First-principles data

formula	symmetry	case	lab value	method	remark	result
ordered Ge0.25Si0.75O2	Cmmm	neutral Li interstitial defect, supercell size: 24 atoms	-	DFT (LDA)	-	calculated widest gap near the Fermi level 3.867 eV; calculated gap between filled and empty levels 0.000 eV
brannerite-type thorium titanate(0 1 0) surface	-	5.7 Å slab	-	DFT-PBEsol	-	surface energy 1.04 J/m2
beryllium cadmium mercury telluride (Be2Cd2HgTe5)	R3m	(11-20)-oriented surface, 4.3 Å slab	-	PBE+D3(BJ)	-	calculated smallest direct gap 2.542 eV
CoCu	C2/m	(100) surface, 12.3 Å film	-	DFT-PBE	-	density of states within about 0.2 eV of the Fermi level 0.882 states/eV per atom; spin polarisation near the Fermi level -62.08 %; largest spin moment on one atom 1.706 μB
CdSnI3Br	Cm	-	-	DFT (LDA)	-	volume 34.1 Å³/atom
indium aluminum arsenide (In2AlAs3)	P3m1	(11-20)-oriented surface, 6.4 Å slab	-	DFT-PBE	-	mean distance to the nearest neighbour 2.565 Å; distance between the film's outermost nuclei 4.921 Å; shortest distance between two atoms 2.448 Å
R8 Si	R-3	(11-20) surface, 11.7 Å film, hydrogen-capped	-	DFT-r2SCAN	-	electron affinity 3.83 eV
B12Ge2C	Cm	-	-	DFT-PBE	doubtful: it includes the strain energy of another functional's geometry	energy of mixing from B4C and B4Ge in the Cm structure -6.640 meV/atom
LiCaP	P31m	Mg substituting for Li, 1 in 9	-	DFT-r2SCAN	doubtful	net spin moment of the cell 0.482 μB; largest spin moment on one atom 0.021 μB
arsenic triselenide	-	neutral Se-site vacancy (site 2 of 3) in a sheet, supercell size: 30 atoms	-	PBE0@PBE	-	calculated widest gap near the Fermi level 1.133 eV; calculated gap between filled and empty levels 1.133 eV
strontium mercury cadmium germanide (Sr4HgCdGe2)	R-3m	neutral Sr-site vacancy (next to 3 Cd, 4 Ge and 1 Hg), supercell size: 32 atoms	-	DFT-PBEsol	-	mean outward shift of the defect site's first shell of neighbours -0.756 Å; largest shift of a host atom 1.370 Å
HfZr2TiO8	Pm	neutral Li interstitial, 24-atom cell	-	DFT-PBE	-	largest shift of a host atom 0.218 Å
WMoTe2Se2	Pm	-	-	r2SCAN+D3(BJ)	-	formation energy -0.43 eV/atom
ordered Si0.5Ge0.5	P63mc	-	Si0.5Ge0.5 (alloy, amorphous): optical gap 1.43 eV (film, hydrogenated a-Si,Ge:H, about 50 at.% Ge, magnetron sputtered, Tauc plot)	GLLB-SC	-	calculated band gap 0.62 eV
intermetallic MoOs	P-6m2	-	-	DFT-PBEsol	-	formation energy 0.08 eV/atom
ScAl2B5N8	Cm	-	-	DFT-r2SCAN	-	density 3.477 g/cm³; mean distance to the nearest neighbour 1.655 Å; lattice constant a 9.721 Å; lattice constant b 5.660 Å; lattice constant c 4.914 Å; β of the conventional cell 110.6 °